Computed values

SiF(CH3)2(a) → SiFCH3(a) + CH3(a) on the molybdenum (110) surface by r2SCAN+rVV10//rev-vdW-DF2 (remark: the same calculation in rev-vdW-DF2 missed its lab check) -> activation barrier from the adsorbed reactant 0.52 eV
Si(001)-(2×1) surface terminated with hydrogen except at the reaction site, band of the symmetric Si-H stretch of SiH3 bonded to Si (one mode per cell) at the reacting site after the step Si2H6(g) → Si2H5* + H* (at the two atoms of one dimer (bare Si and bare Ge)), 2.4 nm² cell by rev-vdW-DF2 (remark: the product may have lower forms) -> harmonic wavenumber 2128 cm-1
regular near-interface Si–Si bond in SiO2/Si(001) model 3, 1.6 Å into the Si from interface 1, at a site bonded to 1 O + 3 Si by HSE06 (remark: one site in one model; this method missed its lab check) -> effective correlation energy U (charge +1) -0.88 eV
process SnH2(NH3)(g) + e⁻ → SnH(NH3)(g) + H⁺(g) + 2e⁻ by CCSD(T)//ωB97X-D3(BJ) (remark: not checked against measurements) -> thermochemical threshold energy at 0 K 16.37 eV
clean GaP(001) with the (2×4) mixed-dimer reconstruction, reaction AsH3(g) → AsH2* + H* (dissociative adsorption; AsH2 goes to the Ga atom and H to the P atom) at the two atoms of one dimer (bare Ga and bare P), 2.36 nm² cell by HSE06-D3(BJ)//r2SCAN+rVV10 (remark: not checked against measurements) -> adsorption energy before reaction (negative if bound) -0.66 eV, reaction energy (from the separated reactants to the product) -1.25 eV
amorphous SiO2, one triplet O2 molecule, at one cell's bottleneck, in a ring of 7 Si and 7 O atoms, centred 2.1 Å from the nearest atom of the undisturbed glass, closest contact O to O 2.59 Å by r2SCAN+rVV10 (remark: a learned potential made the glass; the search can miss sites where the gas takes an electron or reacts) -> length of the hop over the barrier 5.3 Å, largest net move of an atom of the glass in the hop over the barrier 0.3 Å, barrier of that single hop from its shallower side (at coarser settings) 0.48 eV, barrier of that single hop from its deeper side (at coarser settings) 0.64 eV
amorphous Y2Si2O7, reaction Si-O + H2O → Si-OH + H-O of one molecule with one Si-O bond, at one 1.7 Å bond picked for a low product, with the attacked Si bonded to 4 O, and the leaving O to 2 Si and 1 Y at angles of 128° and 139° to the bond, at the transition state by r2SCAN+rVV10 (remark: a learned potential made the glass; other bonds change too; the highest of 3 saddles; the H passes by way of another atom) -> Bader charge of the attacked Si 3.20 e, Bader charge of the leaving O -1.56 e, Bader charge of the molecule's O -1.45 e, Bader charge of the transferred H 0.64 e
atomic O on O-precovered Rh(111) (10.2 O/nm²), 1.57 nm² cell by rev-vdW-DF2 -> shortest bond from adsorbate O to surface Rh 1.98 Å
bare monoclinic HfO2(-111), Ga atom (bonded to 3 C, and to O of the surface) of intact adsorbed GaEt3, coverage 0.76 per nm² by r2SCAN on r2SCAN+rVV10 geometries -> Bader charge of Ga (ground state) 1.36 e, Bader charge of Ga (with the core hole, counting its charge) 1.64 e, adsorbate's gain of Bader electrons with the core hole (which overstates the charge transfer) 0.19
reactant complex of the gas-phase oxidative addition MoCp(CO)(NO) + Si2H6 → Mo(SiH3)2Cp(CO)(NO), singlet by r2SCAN-D4//ωB97X-D3(BJ) (ωB97X-V for some structures) (remark: not checked against measurements) -> enthalpy at 298 K relative to the separated reactants -161.4 kJ/mol
gas-phase reaction InHF2 → InHF + F by a collision-limit estimate on ωB97M(2)//PBE0-D3(BJ) (remark: not checked against measurements) -> log10 of an upper bound on the high-pressure rate constant in s⁻¹ (200 °C) -34.3, log10 of an upper bound on the high-pressure rate constant in s⁻¹ (300 °C) -25.3, log10 of an upper bound on the high-pressure rate constant in s⁻¹ (400 °C) -19.0
amorphous Al2O3 with 7.2×10¹⁴ OH/cm², reaction [C6H6N]* + Mo(CO)6 → [C6H6N]Mo(CO)5* + CO at a full inhibitor layer of aniline (bound by aniline + OH* → C6H6N* + H2O; 4.5 per nm²), less one molecule per cell,, 1.11 nm² cell, gas at 10 Pa by transition-state theory on ωB97M-V//r2SCAN+rVV10 (remark: not checked against measurements; one patch of a glass that a learned potential made; the slab has a lower form; with estimated vibrations) -> log10 of the net rate per site in s⁻¹, ignoring competing reactions (150 °C) -14.3, log10 of the net rate per site in s⁻¹, ignoring competing reactions (250 °C) -11.6, log10 of the net rate per site in s⁻¹, ignoring competing reactions (350 °C) -9.8
one added water molecule (whole or as two hydroxyls) in amorphous In-Zn oxide (In:Zn = 1:2), charge 0, as two hydroxyls, with O bonded to Zn at 1.99 Å, In at 2.18 Å, In at 2.36 Å, and O bonded to In at 2.20 Å, In at 2.21 Å, Zn at 2.46 Å by r²SCAN (remark: a learned potential made the glass) -> highest harmonic wavenumber of the defect's atoms, with the host held 3668 cm-1, mean Bader charge of that O -1.28 e
amorphous Si3N4 slab terminated by NH2 (4.3 nm⁻²) and NH (4.3 nm⁻²), B atom (in B2H6; bonded to 3 H, and to N of the surface) of reacted B2H6 (rearranged), coverage 0.86 per nm² by HSE06 ΔSCF on r2SCAN+rVV10 geometries (remark: not checked against measurements; one small patch, and a learned potential made the glass; the surface is metastable, as it has a lower form; other products may be lower) -> core-level B 1s binding-energy shift (relative to B bonded to 4 H and B in gaseous B2H6) -3.46 eV
C6H6* on W(110) by detailed balance with unit sticking on RPBE//rev-vdW-DF2 (remark: the same calculation in rev-vdW-DF2 missed its lab check on binding energies) -> log10 of the desorption rate constant in s⁻¹ (200 °C) 6.2, log10 of the desorption rate constant in s⁻¹ (300 °C) 8.0, log10 of the desorption rate constant in s⁻¹ (400 °C) 9.3
tetragonal (P4mm) BaTiO3(001) sandwiched between SrO-terminated SrRuO3(001) electrodes under short-circuit conditions, 17 cation planes thick, ending in TiO2, cubic perovskite SrRuO3 strained to fit the film, abrupt single-domain model by HSE06 band edges on the r2SCAN+rVV10 line-up (remark: this method missed its lab check) -> electron barrier (interface that the polarization points away from) 1.49 eV, electron barrier (interface that the polarization points toward) 0.78 eV, hole barrier (interface that the polarization points away from) 1.82 eV, hole barrier (interface that the polarization points toward) 2.53 eV
CH3CH(CH2)CH3 ligand dissociation on Al/Ir-terminated IrAl(110) (Al(CH3CH(CH2)CH3)Cl* → AlCl* + CH3CH(CH2)CH3*) by rev-vdW-DF2 (remark: this method puts whole depositions too far uphill) -> reaction energy (each species adsorbed separately) -0.21 eV
Ir in Fm-3m, Co on Ir's site by optB86b-vdW on r2SCAN geometries (remark: not checked against measurements) -> solution energy (against bulk Co) 0.01 eV
anatase cell of 8 TiO2 units in which tantalum replaces 2 of the titanium atoms and nitrogen replaces 2 of the oxygen atoms, lowest arrangement found, stress-free, space group P2221, the ideal anatase cell's axes a ≤ b, single domain at 0 K and fixed strain by LDA (remark: the same calculation in r2SCAN+rVV10 missed its lab check) -> permittivity between fields of ±1 MV/cm (along b) 56.0, polarization induced by 1 MV/cm (along b) 4.87 μC/cm², energy density stored at 1 MV/cm (along b) 2.43 J/cm³
gaseous ZrCl4(py), py: pyridine by PBE0-D3(BJ) -> shortest Zr-Cl distance (centre to ligand) 2.345 Å, longest Zr-Cl distance (centre to ligand) 2.358 Å, Zr-N distance (centre to ligand) 2.453 Å, intrinsic atomic orbital charge on the central Zr 1.28 e, Bader charge on the central Zr 2.42 e
In-Ga-Zn oxide (amorphous, 5:1:3 metal atomic ratio), In atom (bonded to 6 O; 3.83 Å from the defect) at an O vacancy holding one H (charge -1; as H on metal; the missing O was bonded to 1 Ga and 2 Zn; nearest metals Zn at 2.0 Å, Zn at 2.0 Å, Ga at 2.1 Å, In at 2.6 Å and Ga at 3.3 Å) by LAK on r2SCAN geometries (remark: such values missed their lab check, which had only other elements; a learned potential made the glass; metals trap two of the electrons, and in HSE06 such forms are almost never as stable as charge +1) -> quadrupole coupling C_Q of ¹¹⁵In 125 MHz
AlHCl2(ads) → AlCl2(ads) + H(ads) on the Ru(0001) surface by optB88-vdW//rev-vdW-DF2 (remark: this method puts whole depositions too far uphill) -> reaction energy (each species adsorbed separately) 0.06 eV
aluminum nitride, complex formed by substitutional B on the Al site and substitutional O on the N site, charge +1, atom: B with 3 N at 1.53 Å, part of the defect by r²SCAN -> Bader charge of B (ground state) 2.17 e
sinoite (disilicon dinitride oxide), complex formed by antisite O on the N sublattice and an interstitial H atom, charge 0, C1 symmetry, local vibrational mode: the highest of 2, mainly a stretch of Si-H by r²SCAN -> anharmonic fundamental wavenumber (along this mode alone) 2309 cm-1, anharmonic first-overtone wavenumber 4566 cm-1, anharmonic fundamental wavenumber (with D in place of H) 1669 cm-1, anharmonic H/D wavenumber ratio 1.384, anharmonic change of the wavenumber (from the harmonic one) -2.3 %
Si(nPr)Cl3 adsorbed on hydroxylated monoclinic ZrO2(-111), with 4.5 bridging OH per nm², coverage 0.75 per nm², intact by HSE06-D3//r2SCAN+rVV10 (remark: not checked against measurements; partly dissociated, with a bond stretched by over 18%; at best metastable, as a reacted form is lower in r2SCAN+rVV10; a bond of the surface opens) -> adsorption energy (negative if bound) -2.39 eV
Si-O scission by HF with H3O⁺ (aqueous, HSQ cluster model SiH(OSiH3)2-OSiH3), 3 further explicit waters, etchant at 1 mol/L, its parts already together, associative path by LC-ωPBE-D3(BJ)/SMD//B3LYP-D4 (remark: this method missed its lab check; the change with temperature is unreliable) -> log10 of the Eyring rate per bond in s⁻¹ (80 °C, 1 mol/L of preassociated etchant) -0.4
PtF5* on Pt(111) by optB88-vdW//rev-vdW-DF2 (remark: the same calculation in rev-vdW-DF2 missed its lab check on binding energies) -> harmonic free energy of adsorption at 10 Pa (200 °C) -2.28 eV, harmonic free energy of adsorption at 10 Pa (300 °C) -2.00 eV, harmonic free energy of adsorption at 10 Pa (400 °C) -1.72 eV
pristine C54 TiSi2(001), N atom (in C2H6N; bonded to 2 C, and to Ti of the surface; one of 2 alike) of reacted Sn(NMe2)4 (split into C2H6NSn (on Si and Ti), 2 × C2H6N (on Ti) and C2H6N (on Si)), coverage 0.64 per nm² by r2SCAN ΔSCF on r2SCAN+rVV10 geometries (remark: its lab check passed, but had no case like this; the thin slab distorts; the surface is metastable, as it has a lower form; other products may be lower) -> core-level N 1s binding energy (from the Fermi level, calibrated to one measured line) 397.86 eV
single Ag adatom on monolayer h-BN, unreacted with the surface by GGA-PBEsol (remark: the same calculation in r2SCAN+rVV10 missed its lab check) -> binding energy against the free atom (positive if bound) 0.13 eV
Al-site Mn at the symmetric tilt grain boundary with (112) boundary plane and [1-10] tilt axis in θ-CuAl2, substituting for Al 0.2 Å from the boundary plane, one solute atom per 0.83 nm² by r²SCAN (remark: not checked against measurements) -> segregation energy from a substitutional site in bulk CuAl2 (negative if bound) -0.22 eV
C-doped GaAs (F-43m, 8.1×10²⁰ cm⁻³, 3.7% of Ga sites substituted), periodic array of neutral dopants, at the undoped r2SCAN lattice, no spin-orbit coupling by HSE06 on r2SCAN geometries (remark: not checked against measurements) -> calculated band gap of the undoped host 1.318 eV
MoI2(ad) → MoI(ad) + I(ad) on β-Mo2N(001) (Mo/N-terminated) by optB88-vdW//rev-vdW-DF2 (remark: the same calculation in rev-vdW-DF2 missed its lab check; the program warned about an electronic state) -> activation barrier from the adsorbed reactant 0.10 eV